1. monoclinic HfO2, pair made of scandium substituting for hafnium and scandium substituting for hafnium, charge 0: r2SCAN meta-GGA (remark: such values missed their lab check) O 1s XPS binding energy shift from the pristine host (initial-state approximation, one atom 1.2 Å away from the defect center) -0.19 eV, O 1s XPS binding energy shift from the pristine host (initial-state approximation, one atom 1.9 Å away from the defect center) 2.44 eV, O 1s XPS binding energy shift from the pristine host (initial-state approximation, one atom 2.4 Å away from the defect center) -0.23 eV, O 1s XPS binding energy shift from the pristine host (initial-state approximation, one atom 2.7 Å away from the defect center) -0.13 eV, O 1s XPS binding energy shift from the pristine host (initial-state approximation, one atom 2.8 Å away from the defect center) -0.16 eV, oxygen 1s initial-state chemical shift in binding energy, referenced to the perfect lattice and averaged over the 2 atoms in the lower-valued of 2 distinct sets lying 3.0 Å from the centre of the defect -0.17 eV